{"formula": "Mo2TeSSe2", "case": "nanosheet", "xc": "DFT-LDA", "mh* (harmonic average over directions) [m_e]": 0.639}
{"formula": "Cs2K2Ag2SbBi", "sg": "Pm, monoclinic", "xc": "DFT-LDA", "remark": "doubtful", "mh* (harmonic average over directions) [m_e]": 1.275}
{"formula": "La3ScO6", "sg": "R3", "xc": "PW91", "mh* (harmonic average over directions) [m_e]": 2.005}
{"formula": "Sr2Ca2SnGe", "sg": "Pmn2_1, orthorhombic", "xc": "revTPSS", "mh* (harmonic average over directions) [m_e]": 0.361}
{"formula": "BiSbS2Te", "sg": "Cm, monoclinic", "xc": "mBJ", "remark": "doubtful", "mh* (harmonic average over directions) [m_e]": 0.471}
{"formula": "Cu2AgTaSe4", "sg": "P-42m, tetragonal", "xc": "DFT (PBE)", "mh* (harmonic average over directions) [m_e]": 0.627}
{"formula": "Al4B4N4AsP3", "sg": "P-6m2", "xc": "mBJ", "mh* (harmonic average over directions) [m_e]": 0.242}
{"formula": "LaB2O4Br", "sg": "P-1", "xc": "DFT (r2SCAN)", "mh* (harmonic average over directions) [m_e]": 1.567}